the Cu3Sn (0001) surface in #194 (film 6.5 angstroms in thickness) was studied in GGA-PBE, where its surface formation energy equals 0.92 J/m². the Nb2AsP (010) surface in #44 (film 3.4 angstroms in thickness) was studied in GGA-PBEsol (remark: doubtful: it includes the strain energy of another functional's geometry), where its surface formation energy equals 2.09 J/m². Within PBEsol+D3(BJ), the LiZn3 (0001) surface in #194 (film 8.6 angstroms in thickness) (remark: doubtful: it includes the strain energy of another functional's geometry) is found to have a surface formation energy of 1.47 J/m². Within PET-MAD-S 1.6 (machine-learned potential), the (010) surface of PdNiSi2 in Pmc21 (5.8 Å film) is found to have a surface formation energy of 1.86 J/m². The (100) surface of zhangpeishanite (BaFCl) (film 8.7 angstroms in thickness) was studied in r²SCAN, where its surface formation energy equals 0.48 J/m². Within MEAM (force field), the Mn2CoNi (110) surface in #123 (film 4.0 angstroms in thickness) is found to have a surface formation energy of 1.29 J/m². the NbVO4 (110) surface in #109 (film 9.4 angstroms in thickness) was studied in GGA-PBEsol, where its surface formation energy equals 1.02 J/m². Within PET-OMat-S (machine-learned potential), the WGe (001) surface in #198 (film 12.5 angstroms in thickness) is found to have a surface formation energy of 1.65 J/m². Within r²SCAN, the Ti2VC3 (001) surface in #71 (film 18.0 angstroms in thickness) (remark: doubtful: it includes the strain energy of another functional's geometry) is found to have a surface formation energy of 3.65 J/m². the Co (110) surface in #225 (film 7.3 angstroms in thickness) was studied in GGA-PBEsol, where its surface formation energy equals 2.88 J/m². In experiments on Co (Fm-3m), the mean surface energy is 2.282 J/m² (high temperature, near melting point). Within GGA-PBEsol, the alpha-Y (10-10) surface (film 15.6 angstroms in thickness) is found to have a surface formation energy of 1.06 J/m². Within PET-OMAD-S (machine-learned potential), the (100) surface of HfPtGe2 in Pmn21 (3.9 Å film) is found to have a surface formation energy of 1.31 J/m². Within vdW-DF-cx, the LiCrSSe (11-20) surface in #160 (film 5.4 angstroms in thickness) is found to have a surface formation energy of 1.15 J/m². the TiSi (100) surface in #65 (film 14.5 angstroms in thickness) was studied in GGA-PBEsol, where its surface formation energy equals 1.77 J/m². the rock salt MgO (110) surface (film 10.5 angstroms in thickness) was studied in revTPSS, where its surface formation energy equals 2.37 J/m². As measured, MgO (Fm-3m) has a mean surface energy of 1 J/m² (298 K, in vacuum). the B2NP (11-20) surface in #156 (film 5.8 angstroms in thickness) was studied in MACE-MPA-0 (machine-learned potential), where its surface formation energy equals 0.12 J/m². The (100) surface of MgHg4S5 in I-4m2 (4.1 Å film) was studied in PBE+D3 (remark: doubtful: it includes the strain energy of another functional's geometry), where its surface formation energy equals 0.50 J/m². the HfN (10-10) surface in #194 (film 10.8 angstroms in thickness) was studied in RPBE (remark: doubtful: it includes the strain energy of another functional's geometry), where its surface formation energy equals 2.09 J/m². Within GGA-PBEsol, the Mg2Y Laves phase (10-10) surface (film 5.2 angstroms in thickness) is found to have a surface formation energy of 0.95 J/m². the AgTaO3 (11-20) surface in #167 (film 5.5 angstroms in thickness) was studied in GGA-PBEsol, where its surface formation energy equals 0.77 J/m². Within GGA-PBE, the PtZnSn2 (10-10) surface in #164 (film 7.6 angstroms in thickness) is found to have a surface formation energy of 0.66 J/m². Within DFT-LDA, the FeNiB2 (010) surface in #38 (film 8.4 angstroms in thickness) is found to have a surface formation energy of 3.54 J/m². the Zn3SSe2 (11-20) surface in #156 (film 6.0 angstroms in thickness) was studied in PET-MAD-S 1.6 (machine-learned potential), where its surface formation energy equals 0.49 J/m². Within GGA-PBE, the NiMoP2 (11-20) surface in #194 (film 8.3 angstroms in thickness) (remark: doubtful: it includes the strain energy of another functional's geometry) is found to have a surface formation energy of 1.91 J/m². the LaTh3Zn2 (110) surface in #42 (film 4.8 angstroms in thickness) was studied in GGA-PBEsol, where its surface formation energy equals 1.16 J/m². the Ga3ScAl2N6 (10-10) surface in #157 (film 4.8 angstroms in thickness) was studied in MACE-MPA-0+D3(BJ) (machine-learned potential), where its surface formation energy equals 2.23 J/m². Within GGA-PBE, the (010) surface of InGaAlP3 in Imm2 (8.0 Å film) is found to have a surface formation energy of 0.71 J/m². The (010) surface of MoFe in Cmme (4.2 Å film) was studied in PET-OMat-S (machine-learned potential), where its surface formation energy equals 2.43 J/m². Within DFT-LDA, the MnZnTe2 (10-10) surface in #164 (film 3.6 angstroms in thickness) (remark: doubtful: it includes the strain energy of another functional's geometry) is found to have a surface formation energy of 0.62 J/m². the FeB-type YNi (010) surface (film 6.1 angstroms in thickness) was studied in SevenNet-0 (machine-learned potential), where its surface formation energy equals 1.09 J/m². Within GGA-PBEsol, the (11-20) surface of AlCu in R-3m (6.9 Å film) is found to have a surface formation energy of 1.30 J/m². the In2GaSb3 (100) surface in #44 (film 4.5 angstroms in thickness) was studied in GGA-PBEsol, where its surface formation energy equals 0.40 J/m².